First-principles data

crystal, space group, case, lab value, theory, remark, result
CrNiF6, R-3, -2% biaxial strain in the (0001) plane, -, r2SCAN0, -, computed smallest valence-to-conduction band gap at the same k-point 3.799 eV; highest spin magnetic moment among all atomic sites 1.832 μ_B; E_strained − E_unstrained 1.408 meV per atom; average in-plane stress (tensile positive) -1.029 GPa
ordered Sn0.625Ge0.375O, No. 99, "+1.5% biaxial strain in the (001) plane, other dimensions held", -, HSE06@PBE, -, computed smallest valence-to-conduction band gap at the same k-point 1.288 eV
B3N2P, No. 42, at 1 GPa, -, PBE0, -, computed smallest valence-to-conduction band gap at the same k-point 2.129 eV; median photon energy hν for optical transitions 7.187 eV
tetragonal S2Si, No. 122, -, -, PBEsol, -, computed smallest valence-to-conduction band gap at the same k-point 3.006 eV
Ba2F2O3Ti, No. 129, -, -, HSE06, -, computed smallest valence-to-conduction band gap at the same k-point 4.550 eV; harmonic mean of the directional hole effective masses 1.504 m_e
Ga2B5N6P, R3m, "+2% biaxial strain in the (0001) plane, other dimensions held", -, PBEsol, doubtful: the gap is so narrow that the bands may be crossed or inverted, computed smallest valence-to-conduction band gap at the same k-point 0.855 eV
P4Ru, No. 20, -, "P4Ru (r, CdP4 type, P21/c): band gap 0.38 eV (powder, 300 to 500 K, thermal gap, twice the resistivity activation energy, resistivity vs temperature)", HSE12s+SOC, -, computed smallest valence-to-conduction band gap at the same k-point 1.883 eV
LaGeO2Br, I4mm, -, -, revTPSS, -, computed smallest valence-to-conduction band gap at the same k-point 2.948 eV